DFT results

Compound  Space group  System  Theory  Remark  O–Ge bond length at the defect [Å]  Total spin magnetic moment [μ_B]
hexagonal La₂O₃  P3̄m1, trigonal  germanium–oxygen defect pair (Ge_{La}–Oᵢ), charge -1, C1 but nearly Cs symmetry  r2SCAN meta-GGA  the structure may be metastable in r2SCAN; the structure changed as it relaxed  1.742  0